Calculated properties

- MnPt2O6 in P-31m: r²SCAN+rVV10 harmonic average of the effective mass of holes over crystal directions 2.460 m₀, polycrystalline shear modulus in the Voigt-Reuss-Hill approximation 55.95 GPa, Hill-averaged Young's modulus 138.4 GPa, C11 375.4 GPa, C12 95.52 GPa, C13 32.88 GPa
- RaMgPH in P3m1: HSE06 harmonic average of the effective mass of holes over crystal directions 0.764 m₀
- Zn3Hg4STe6 in Cm: r²SCAN (remark: doubtful: the gap is so narrow that the bands may be inverted) harmonic average of the effective mass of holes over crystal directions 0.068 m₀
- K3HSe2O8 in C2/m: AM05 (remark: doubtful) harmonic average of the effective mass of holes over crystal directions 4.428 m₀